formula & system & functional & remark & ¹¹⁵In quadrupole coupling C_Q (eQV_zz/h) [MHz] & η$_{Q}$ \\
\hline
low-density amorphous InGaZnO$_{4}$ (4.75 g/cm³) & In atom (bonded to 5 O; 3.38 Å from the defect) at an O vacancy holding one H (charge +1; as H on metal; the missing O was bonded to 2 In and 1 Ga; nearest metals Ga at 1.8 Å, In at 2.3 Å, In at 2.4 Å, Ga at 3.3 Å and Zn at 3.4 Å) & r2SCAN & such values missed their lab check, which had only other elements; a learned potential made the glass & 162 & 0.80 \\